{"formula": "clean Si(001)-2×1 with rebonded SB steps", "case": "reaction SiHCl(g) → SiHCl* (addition to dangling bonds; the Si atom bridges the two sites) at the two atoms of the upper terrace's last dimer (bare Si and bare Si), 4.73 nm² cell", "xc": "r2SCAN+rVV10", "remark": "the steps were kept buckled, though a level form with spins is lower in some methods", "zero-point vibrational energy (ZPVE) correction to the reaction energy of the product relative to the separated reactants [eV]": 0.11}
{"formula": "a-Si3N4 (4.3 F nm⁻², 4.3 NH nm⁻²)", "case": "etch step (*N)SiF3 + HF(g) + HF(g) → *NH + HF(g) + SiF4(g) (HF breaking the last Si-N back bond, with a second HF as the proton's relay; once the site has reacted with 2 HF), at the Si that starts bonded to F at 1.57, F at 1.57, F at 1.58 and N at 1.68 Å, whose 1.68 Å bond breaks, 1.16 nm² cell", "xc": "r2SCAN+rVV10", "remark": "one patch of a glass that a learned potential made; one site of one small amorphous model; the reference surface relaxed to a lower form; the surface is metastable, as it has a lower form", "zero-point vibrational energy (ZPVE) contribution to the transition state energy relative to isolated reactants [eV]": 0.09}
{"formula": "bond-breaking step that turns adsorbed CH3N(CH)CH3 into adsorbed CH3N(C)CH3 plus hydrogen adatom on Al/Ni-terminated NiAl(110)", "xc": "harmonic transition-state theory on rev-vdW-DF2", "remark": "this method missed its lab check on barriers", "log10 k_fwd (s⁻¹) at 200 °C": 7.3, "log10 k_fwd (s⁻¹) at 300 °C": 8.7, "log10 k_fwd (s⁻¹) at 400 °C": 9.6, "300 °C reverse rate constant per site at unit coverages, log10(k/s⁻¹)": 5.6}
{"formula": "Rh(C2H4)Cl2* dissociation into RhCl2* and C2H4* on the Al/Rh-terminated RhAl(110) surface", "xc": "rev-vdW-DF2", "remark": "this method missed its lab check; DFT didn't follow the whole path", "energy barrier for the surface reaction from the adsorbed initial state [eV]": 0.57}
{"formula": "the (11-27)[1-100] symmetric tilt grain boundary in hcp Re", "xc": "r2SCAN", "remark": "not checked against measurements", "single-crystal cleavage work parallel to the boundary planes [J/m2]": 7.09}
{"formula": "single Ni atom on freestanding monolayer 1H-WSe2 with an O_Se substitutional defect in the upper face", "xc": "rev-vdW-DF2 on r2SCAN+rVV10 geometries", "remark": "the same calculation in r2SCAN+rVV10 missed its lab check; a site away from the opening is lower", "E_bind at the most favourable binding site, free-atom reference, positive when bound [eV]": 2.77, "relative energy of the deepest site (zero: adatom on pristine sheet) [eV]": 0.00}
{"formula": "amorphous Ga2O3", "case": "O atom (bonded to 3 Ga; 3.85 Å from the defect) at an O vacancy (charge 0; the missing O was bonded to 3 Ga; nearest metals Ga at 1.7 Å, Ga at 1.9 Å, Ga at 3.1 Å, Ga at 3.2 Å and Ga at 3.7 Å)", "xc": "r2SCAN", "remark": "not checked against measurements; a learned potential made the glass; includes a lasting rearrangement of the glass; with the core hole its sign may differ", "O 1s binding energy shift in the initial-state approximation, relative to the O mean in the pristine film [eV]": 0.65, "O 1s binding energy shift without final-state effects, relative to the same atom in the absence of the defect [eV]": 0.09}
{"formula": "amorphous multicomponent oxide with In, Ga and Zn cations in a mole ratio of 3:1:2", "case": "O atom (bonded to 3 In and 1 Zn; 3.34 Å from the defect) at an O vacancy holding one H (charge +1; as H on metal; the missing O was bonded to 3 In and 1 Ga; nearest metals In at 2.0 Å, In at 2.2 Å, In at 2.3 Å, Ga at 2.8 Å and Zn at 3.2 Å)", "xc": "r2SCAN", "remark": "not checked against measurements; a learned potential made the glass; without the cell's charged background, about 0.2 eV higher per unit of positive charge; with the core hole its sign may differ", "O 1s binding energy shift in the initial-state approximation, relative to the O mean in the pristine film [eV]": -0.20, "O 1s binding energy shift without final-state effects, relative to the same atom in the absence of the defect [eV]": 0.00}